formula & symmetry & case & functional & remark & result & experimental value \\
\hline
YZnAsO & P4/nmm, no. 129 & (100)-oriented surface, 5.9 Å film & MACE-MPA-0 (machine-learned potential) & - & surface energy γ 0.9 J/m² & - \\
rock-salt RbF & - & - & DFT-PBEsol & doubtful & directional harmonic mean hole mass ⟨1/mh*⟩⁻¹ 2.733 m0 & - \\
NbWS2Se2 & P-6m2, no. 187 & - & GFN1-xTB (tight binding) & - & electronic density of states near the Fermi level (within about 0.4 eV) 0.578 states/eV per atom & - \\
InAlP2 & Cm & Zn substituting for In (site 3 of 3), 16.7% Zn & DFT (r2SCAN) & - & lattice parameter a 13.23 Å; unit-cell edge length b 3.956 Å; c-axis lattice parameter 11.39 Å; average distance from the dopant site to its 4 nearest neighbors 2.404 Å; change in average atomic volume -2.094 % & - \\
TiSiC2 & P63mc, no. 186 & neutral Si-on-C antisite defect (next to 3 Si and 1 Ti), 32-atom cell, from the pure elements & DFT-PBEsol & - & energy of formation 2.5 eV & - \\
orthorhombic GeS & Pnma, no. 62 & - & LDA (VWN) & - & calculated max. energy gap near EF 0.992 eV; calculated ε(lowest unoccupied) − ε(highest occupied) 0.992 eV & band gap = 1.8 eV (300 K) \\
Cu2Al5 & P-1, no. 2 & (010)-oriented surface, 5.7 Å film & PBE+D3(BJ) & doubtful: it includes the strain energy of another functional's geometry & surface energy γ 1.4 J/m² & - \\
GaAl5N6 & P3m1, no. 156 & Ge on the Ga site, 1 in 4 & DFT-PBEsol & - & lattice parameter a 3.129 Å; c-axis lattice parameter 15.13 Å; average distance from the dopant site to its 4 nearest neighbors 1.948 Å; change in average atomic volume 0.726 % & - \\
zinc-blende AlP & F-43m & (110) surface, 9.7 Å film & DFT-PBE & doubtful: it includes the strain energy of another functional's geometry & surface energy γ 0.9 J/m² & - \\
LuRuB4 & Pbam & (010) surface, 11.4 Å film & DFT (r2SCAN) & - & electronic density of states near the Fermi level (within about 0.2 eV) 0.230 states/eV per atom & - \\
NbWC & P4/nmm, no. 129 & Zr on the Nb site, 1 in 8 & MACE-MPA-0 (machine-learned potential) & - & energy of substitution -0.6 eV & - \\
WCrB8 & C2/m & neutral B vacancy (site 3 of 4), 30-atom cell & DFT-PBEsol & - & mean radial shift ⟨Δr⟩ of the defect's first neighbours (negative if inward) 0.037 Å; largest displacement of a host atom 0.198 Å & - \\